First-principles data

Formula	Symmetry	Case	Functional	Remark	E − E(R3m) [meV/atom]
ordered Mg0.5Zn0.5S	#115	-	LAK	doubtful: it includes the strain energy of another functional's geometry	-1.02
ordered Cd0.5Zn0.5Te	#156	-	TM	doubtful: the cell isn't fully relaxed	2.73
InSe	#216	-	PBEsol+D3	doubtful: it includes the strain energy of another functional's geometry	282.8
AlSe	#166	-	rev-vdW-DF2	-	5.41
Mo2GaC MAX phase	#194	-	HSE06	doubtful: it includes the strain energy of another functional's geometry	1.21
r-BS	-	-	r²SCAN+rVV10	-	-7.79
ZnHOF	#160	initial space group Cm	SevenNet-0 (machine-learned potential)	-	0.00
ordered ZnS0.5Se0.5	#115	-	r²SCAN	-	-2.61